Within Boltzmann equation in the hybrid HSE06, NiCaSi2O6 clinopyroxene (remark: without scattering by spins) is found to have a κL,max/κL,min at 300 K (HSE06, BTE) of 1.83, a κL along the lowest-κL direction (HSE06, 300 K) of 5.36 W m⁻¹ K⁻¹ and an average κL at 300 K (HSE06, BTE) of 7.03 W m⁻¹ K⁻¹.

A (021) slab of PbKBP2O8 (#9) was studied in DFT (r2SCAN), where its E_surf equals 0.51 J/m^2.

RuSc3C4 (#71) was studied in r2SCAN, from the optical spectrum, where its free-carrier plasma energy equals 2.96 eV.

Within r2SCAN+rVV10, a (101) slab of SnIn3Au4 (#25) is found to have an E_surf of 0.87 J/m^2.